Computed values

We ran HSE06-D3(BJ)//r2SCAN+rVV10 on the reaction Cl* + H* → HCl(g) (recombinative desorption) at neighbouring atoms of two dimers in one row (Si-Cl and C-H) on otherwise H-covered Si(001)-2×1 (2.36 nm² cell) (remark: not checked against measurements; other bonds change too; the surface rearranged as it relaxed) and found that its reaction energy to the separated products is 3.72 eV, its surface reaction energy excluding product desorption is 3.41 eV and its desorption energy of the gaseous product is 0.31 eV.
We ran RPBE//rev-vdW-DF2 on the reaction Al(CH3)2I* → Al(CH3)2* + I* on Al-terminated Al3Ti(110) (remark: this method puts whole depositions too far uphill; an adsorbate has partly split) and found that its ΔE<sub>r</sub> (each adsorbed species calculated separately) is -0.19 eV.
We ran optB88-vdW//r2SCAN+rVV10 on the reaction O-H* + Hf(MeCp)2Me(OMe) → O-Hf(MeCp)2(OMe)* + CH4 (Hf(MeCp)2Me(OMe) = methoxo(methyl)bis(methylcyclopentadienyl)hafnium) on methylated amorphous SiO<sub>2</sub> with 2.8 × 10¹⁴ Si-CH<sub>3</sub>/cm² and 1.4 × 10¹⁴ OH/cm² (SiOCH model) (lateral cell area: 1.45 nm²) (remark: not checked against measurements; one patch of a glass that a learned potential made; the slab may have a lower form) and found that its reaction energy with the products still adsorbed, referenced to the separated reactants is -2.92 eV, its E(separated products) − E(separated reactants) is -2.68 eV and its desorption energy of the gaseous by-product is 0.25 eV.
We ran r2SCAN+rVV10//rev-vdW-DF2 on the reaction Mo(N(CH3)2)2* → Mo(CH3NCH2)(N(CH3)2)* + H* on Mo(321) (remark: this method puts whole depositions too far uphill) and found that its ΔE<sub>r</sub> (each adsorbed species calculated separately) is -1.00 eV.
We ran r2SCAN+rVV10 on the etch step (*Si)GeCl3 → *SiCl + GeCl2(g) (GeCl2 leaving; once the site has reacted with 2 Cl2; Ge in place of the reacting Si atom) on Si(100)-(2×1):Cl with one Cl on each dimer atom (lateral cell area of 1.18 nm²) (remark: not checked against measurements; includes the strain of a crowded layer) and found that its reaction energy excluding product desorption is -0.70 eV.
When *CH<sub>2</sub>C(CH)O + *O → *CH<sub>2</sub>C(C)O + *OH on Ru(10-11) is calculated with r2SCAN+rVV10//rev-vdW-DF2 (remark: not checked against measurements), the ΔE<sub>r</sub> (each adsorbed species calculated separately) is -0.03 eV.
When the decomposition of adsorbed HCN to adsorbed CH and adsorbed N on silicon-terminated tetragonal MoSi<sub>2</sub>(112) with 16.9 extra silicon atoms preadsorbed per square nanometer (simulation cell of 1.24 nm² in the surface plane) is calculated with rev-vdW-DF2 (remark: not checked against measurements; the surface itself rearranges; the layer rearranges into a lower form than its reference; the layer has a lower arrangement that the search missed), the ΔE<sub>r</sub> (each adsorbed species calculated separately) is -0.41 eV.
When the reaction O-H* + Ru(EtCp)2 → O-Ru(EtCp)* + EtCpH (Ru(EtCp)2 = bis(ethylcyclopentadienyl)ruthenium) at a full inhibitor layer of butanethiol (bound by BuSH + OH* → C4H9S* + H2O; 3.1 per nm²) on amorphous Ta<sub>2</sub>O<sub>5</sub> surface bearing 4.7 OH groups per nm² (lateral cell area: 1.27 nm²) is calculated with ωB97M-V//r2SCAN+rVV10 (remark: not checked against measurements; one patch of a glass that a learned potential made; the separated products may be too high; the slab has a lower form), the E(separated products) − E(separated reactants) is 1.09 eV.
When the reaction CCCCC* → CCCC* + C* on Al-terminated Al3Ta(110) is calculated with r2SCAN+rVV10//rev-vdW-DF2 (remark: not checked against measurements), the ΔE<sub>r</sub> (each adsorbed species calculated separately) is 0.96 eV.
When the etch step HBr(g) → Br (on 1 Ti) + H (on 1 N) (HBr splitting its H-Br bond, starting over Ti and N) on clean (100) surface of TiN (lateral cell area of 1.16 nm²) is calculated with rev-vdW-DF2//r2SCAN+rVV10 (remark: not checked against measurements; its electronic state is in doubt), the E(product) − E(separated reactants) is -1.32 eV.
We ran rev-vdW-DF2 on the reaction cyclo[CCCHCHCHCH]* → cyclo[CCCCHCHCH]* + H* on Si-terminated tetragonal WSi2(112) (remark: not checked against measurements) and found that its ΔE<sub>r</sub> (each adsorbed species calculated separately) is -0.28 eV.
When the reaction SiHCl2* → SiHCl* + Cl* on Cu(111) is calculated with rev-vdW-DF2 (remark: not checked against measurements), the ΔE<sub>r</sub> (each adsorbed species calculated separately) is 0.02 eV.